formula	symmetry	system	functional	remark	result
D019 Al3Y	P63/mmc	r2SCAN structure	HSE06 + Boltzmann transport with a constant mean free path	not checked against measurements	transverse orbital magnetoresistance ratio averaged over three axes for field times mean free path of 100 T nm 2.6 %; transverse orbital magnetoresistance ratio averaged over three axes for field times mean free path of 1000 T nm 59 %; longitudinal orbital MR (three-axis average, field × mean free path = 100 T nm) 1.4 %; longitudinal orbital MR (three-axis average, field × mean free path = 1000 T nm) 31 %
gaseous PH2(OEt)⁺	-	doublet, cation of: ethoxyphosphine	ωB97X-D3(BJ)	-	distance from the phosphorus centre to a ligand hydrogen atom 1.404 Å; P-O internuclear distance 1.546 Å; H–P–H valence angle 110 deg; smallest ∠(H–P–O) 106 deg; widest H–P–O angle 112 deg